First-principles data

According to r2SCAN, monoclinic Mg2Si2P3As in C2 has a static permittivity of 10.3. According to PBEsol, SrPbSO6 in P312 has a static permittivity of 15.2. According to r2SCAN, YSF in Pnma (-2% biaxial strain in the (001) plane) has a static permittivity of 11.0. According to r2SCAN+D3(BJ)-ATM, rhombohedral CsAuF6 (cesium hexafluoroaurate) in R-3 has a static permittivity of 4.3.